First-principles data

Within ωB97M-V/SMD//B3LYP-D4, the aqueous cleavage of the Si-N bond of Si(SiH3)2(NH2)-NHSiH3 (a cluster model of silicon-rich nitride) by acid hydrolysis with H3O⁺ (plus 3 explicit H2O, etchant conc. 1 M, proceeding associatively) (remark: this method missed its lab check; ωB97M-V's Si-N barriers are far below those from measured etch rates) is found to have a Gibbs free energy barrier at 25 °C (largest rise from the reactants or any preceding minimum) of 31.3 kJ/mol, a lg(k/s⁻¹) per bond from Eyring theory at 25 °C and c(etchant) = 1 mol/L of 7.3 and a log_10 of the per-bond second-order Eyring rate constant (M⁻¹ s⁻¹) at 25 °C in the dilute limit of 8.7.
Within r2SCAN meta-GGA, an O atom (bonded to 1 Ga and 3 Zn; 3.85 Å from the defect) at an O vacancy (charge 0; the missing O was bonded to 1 Ga and 2 Zn; nearest metals Ga at 1.6 Å, Zn at 1.7 Å, Zn at 2.4 Å, Zn at 2.8 Å and Zn at 2.8 Å) in amorphous Ga-Zn oxide (Ga:Zn = 1:5) (remark: not checked against measurements; a learned potential made the glass; with the core hole its sign may differ) is found to have an O 1s BE shift (initial state only) vs. mean O BE of the defect-free film of 0.40 eV and an initial-state chemical shift of the O 1s XPS binding energy from the same atom's defect-free value of 0.01 eV.
the reaction Al(N(CH3)2)3* → Al(N(CH3)2)2* + N(CH3)2* on Al-terminated Al3Ta(110) was studied in rev-vdW-DF2 (remark: this method puts whole depositions too far uphill), where its ΔE_rxn (species adsorbed separately) equals -0.07 eV.
The initial uptake of (cyclopentadienyl)tris(dimethylamido)hafnium after the inhibitor bis(dimethylamino)dimethylsilane (100 Pa; a layer with a one-molecule gap in each cell wherever it stays) on bare Cu(111) as against amorphous SiO2 with 4.1 × 10¹⁴ OH/cm² (P_prec = 10 Pa) was studied in transition-state theory on r2SCAN+rVV10 (no better than guessing on published processes) (remark: this method missed its lab check on sticking probabilities; first steps on ideal surfaces, not a film's selectivity; one patch of a glass that a learned potential made; the slab has a lower form; this approach missed its lab check on selectivity; uptake on Cu(111) may be too high; uptake on SiO2 may be too high), where its log10 of the Cu(111)/SiO2 uptake rate ratio at 150 °C equals 0.1, its log10 of the Cu(111)/SiO2 uptake rate ratio at 250 °C equals 0.7 and its log10 of the Cu(111)/SiO2 uptake rate ratio at 350 °C equals 1.0.
Within rev-vdW-DF2//r2SCAN+rVV10, the reaction AlH2* + F* + H2(g) → AlH3* + HF(g) at a top Al atom (originally bonded to 3 O and 3 F) on fluorinated α-Al2O3(0001), θ(F) = 15.3 nm⁻² (cell area 1.37 nm²) (remark: not checked against measurements) is found to have a ligand uptake energy (negative = exothermic) of 2.01 eV.
Within HSE06+rVV10 on r2SCAN+rVV10 geometries, one Re atom on freestanding single-layer h-BN with an isolated B monovacancy (remark: the same calculation in r2SCAN+rVV10 missed its lab check; a second code binds it more weakly) is found to have a maximum binding energy over all sites, relative to the free atom (positive = bound) of 9.10 eV and a ΔETS for atom permeation, referenced to the gas-phase atom of -7.95 eV.
the surface reaction cyclo[C(CH2CH3)CH2CH2CH2CH](ads) → cyclo[C(CH2CH3)CH2CH2CHCH](ads) + H(ads) on IrSi(011) (Si termination, b < a < c setting) was studied in harmonic transition-state theory on RPBE//rev-vdW-DF2, where its log10(k_rev/s⁻¹) at 300 °C, per site at unit coverages equals 5.6 and its log₁₀ of the surface reaction probability per collision from the gas phase at 300 °C equals -12.7.
CH3NCH2 adsorbed on Ir(111) was studied in r2SCAN+rVV10//rev-vdW-DF2 (remark: the same calculation in rev-vdW-DF2 missed its lab check on binding energies), where its harmonic ΔG_ads at 200 °C, 10 Pa equals -0.85 eV, its harmonic ΔG_ads at 300 °C, 10 Pa equals -0.56 eV and its harmonic ΔG_ads at 400 °C, 10 Pa equals -0.28 eV.
an extra Mo atom in amorphous SiBCN with 8% H (charge +4, Fermi level at mid-gap, mean over cells' lowest sites) was studied in PBEsol on r2SCAN geometries (remark: not checked against measurements; the glass is a bond-switching model; the guest binds to a flaw of the glass in some cells; the glass settled further in some cells; this method may prefer other sites), where its formation energy in the Mo-rich limit (bulk Mo reference) equals 5.36 eV and its solution energy relative to a free Mo atom equals -1.76 eV.
Within transition-state theory on rev-vdW-DF2//r2SCAN+rVV10, the reaction O-H* + Ru(acac)3 → O-Ru(acac)2* + Hacac (Ru(acac)3 = tris(acetylacetonato)ruthenium) at a full inhibitor layer of bis(dimethylamino)dimethylsilane (bound by SiMe2(NMe2)2 + H* → SiC4H12N* + C2H7N; 2.1 per nm²) on amorphous SiO2 with 4.1 OH per nm² (1.45 nm² cell, gas at 10 Pa) (remark: not checked against measurements; crowded by its periodic images; one patch of a glass that a learned potential made; the slab has a lower form; with estimated vibrations) is found to have an Arrhenius activation energy referenced to the adsorbed state at 250 °C of 3.38 eV and a log10 of the rate constant from the adsorbed state in s⁻¹ at 250 °C of -22.1.
Pd5InAs [P4/mmm] (r2SCAN-optimized geometry) was studied in r2SCAN + SOC + Boltzmann transport with a constant mean free path (remark: not checked against measurements), where its orbital magnetoresistance with the field perpendicular to the current (three-axis average, field × mean free path = 100 T nm) equals 1.3 %, its orbital magnetoresistance with the field perpendicular to the current (three-axis average, field × mean free path = 1000 T nm) equals 41 %, its orbital LMR at B × MFP = 100 T nm (mean of three axes) equals 0.29 % and its orbital LMR at B × MFP = 1000 T nm (mean of three axes) equals 11 %.
H interstitial in low-density amorphous InGaZnO4 (5.53 g/cm³) (N = 168 atoms, sample 5, EF − E_CBM = 0, with respect to ½H2) was studied in DD-PBE0 (remark: a learned potential made the glass; not checked against measurements), where its E_form (q = +1, most stable site) equals -0.85 eV and its formation energy at the most stable site in charge state -1 (hydride only at charge -1) equals -0.40 eV.
gaseous ScF3⁻ (doublet, anion of: scandium trifluoride) was studied in ωB97X-D3(BJ), where its Hirshfeld atomic charge of Sc equals 0.19 e, its Hirshfeld atomic charge of each F equals -0.40 e, its Hirshfeld spin density on Sc equals 0.97 and its Hirshfeld ρs per F atom equals 0.01.
the gas-phase dissociative electron attachment e⁻ + TaF5(SMe2) → TaF5⁻ + Me2S was studied in r2SCAN-D4//ωB97X-D3(BJ) (remark: not checked against measurements), where its thermodynamic threshold energy at 0 K equals -0.04 eV.
Within rev-vdW-DF2 on r2SCAN+rVV10 geometries, one H2S molecule on free-standing monolayer h-BN with a four-atom hole (one N and its three neighbours) whose 6 rim atoms are replaced by O (remark: r2SCAN+rVV10 missed its lab check on the few such cases measured) is found to have a physisorption energy E_phys (negative if exothermic) of -0.300 eV.
Within transition-state theory on r2SCAN+rVV10, the reaction [C5H7O2]* + Ti(NMe2)4 → NMe2* + [C5H7O2]Ti(NMe2)3 (Ti(NMe2)4 = tetrakis(dimethylamido)titanium) at a full inhibitor layer of acetylacetone (enol) (bound by Hacac + NH2* → C5H7O2* + NH3; 3.4 per nm²) on a-Si3N4 with 4.3 NH2/nm² and 4.3 NH/nm² (cell footprint 1.16 nm², gas pressure set to 10 Pa) (remark: not checked against measurements; from a constrained structure, not a true saddle; its edge-sharing tetrahedra may be unusually reactive; one patch of a glass that a learned potential made; the final products' energy is unknown; the slab has a lower form; with estimated vibrations) is found to have a log10 of the net rate per site in s⁻¹ at 150 °C, ignoring competing reactions of -59.4, a log10 of the net rate per site in s⁻¹ at 250 °C, ignoring competing reactions of -48.8 and a log10 of the net rate per site in s⁻¹ at 350 °C, ignoring competing reactions of -41.6.
Within ωB97M-V/SMD//B3LYP-D4, the aqueous cleavage of the Si-O bond of SiF-O at a corner of the cage Si4O6, whose other corners bear H (a cluster model of SiO2) by water (associative reaction in pure water with 3 more waters included explicitly) (remark: this method missed its lab check; in ωB97M-V/SMD it lies below a neighboring minimum, so is no barrier from that side) is found to have a Gibbs free energy change from the isolated reactants to the third transition state (coupled Si-O cleavage and H transfer) at 25 °C of 16.9 kJ/mol.
the surface dissociation step CH2CH* + * → C2H2* + H* on Ni/Si-terminated NiSi(111) was studied in rev-vdW-DF2, where its r(C···H) of the scissile bond in the transition structure equals 1.83 Å, its absolute value of the transition-state imaginary frequency, frozen slab equals 575 1/cm, its net Bader charge of the adsorbate at the transition state equals -1.93 e and its ZPVE correction to the forward barrier height equals -0.15 eV.
A surface Al atom (bonded to 6 Ni and 3 Al, and to S of the adsorbate; 0.1 Å above the adsorbate-free surface's top heavy atom) beside intact adsorbed COS on bare NiAl (110) substrate (adsorbed at an areal density of 1.08/nm²) was studied in PBEsol ΔSCF on r2SCAN+rVV10 geometries (remark: its lab check passed, but had no case like this; its calibration, in a metal, may not carry over; at best metastable, as a reacted form is lower), where its EB(Al 2p3/2) (EF = 0, calibrated to one experimental line) equals 72.71 eV.
acid hydrolysis of the Si–O bond in the SiO2 cluster model Si(OH)3-OSi(OH)3 by aqueous H3O⁺ (plus 4 explicit H2O, etchant conc. 1 M, proceeding associatively) was studied in PBE0-D3(BJ)/SMD//B3LYP-D4 (remark: this method missed its lab check; probably too high, as the hydronium must stay beside the bond), where its Gibbs free energy barrier at 25 °C (largest rise from the reactants or any preceding minimum) equals 82.0 kJ/mol and its lg(k/s⁻¹) per bond from Eyring theory at 25 °C and c(etchant) = 1 mol/L equals -1.6.
the reactant complex of the gas-phase ligand exchange Ir(C2H4)2Cp + Al(CH3)3 → Ir(C2H4)2(CH3) + Al(CH3)2Cp (multiplicity: singlet) was studied in PBE0-D3(BJ)//ωB97X-D3(BJ) (remark: not checked against measurements), where its enthalpy minus the summed enthalpies of the isolated reactants, all at 298 K equals -50.0 kJ/mol.
Within harmonic transition-state theory on rev-vdW-DF2, the reaction Ru(chd)(CO)3* + O* → Ru(CO)3* + cyclo[CH(O)CH2CH2CHCHCH]* on Ru(0001) (chd: 1,3-cyclohexadiene) (remark: this method missed its lab check on barriers; only an estimate, as no saddle converged) is found to have a log10 of the forward reaction rate per site in s⁻¹ at unit coverages and 200 °C of -12.3, a log10 of the forward reaction rate per site in s⁻¹ at unit coverages and 300 °C of -7.5, a log10 of the forward reaction rate per site in s⁻¹ at unit coverages and 400 °C of -4.0 and a log10(k_rev/s⁻¹) at 300 °C, per site at unit coverages of -5.9.
H diffusion in Mo toward the stepped (321) surface (from the preferred subsurface site in the top 2.15 Å to the preferred adsorption site, at 1.8 H atoms per nm²) was studied in rev-vdW-DF2, where its overall energy barrier without zero-point correction equals 0.11 eV, its ΔE_ZPE (transition state minus initial state) equals -0.05 eV and its pre-exponential factor k0 of the rate coefficient at 300 °C equals 1.1e+13 s⁻¹.
a 3-layer stack of H-MoTe2 in AbA CaC AcA stacking (site order: bottom to top, uppercase = anion) was studied in optB86b-vdW (remark: not checked against measurements), where its difference in mean electrostatic potential at the atomic sites (layer 2 minus layer 1, counted from the bottom) equals 62.1 mV and its difference in mean electrostatic potential at the atomic sites (layer 3 minus layer 2, counted from the bottom) equals -7.2 mV.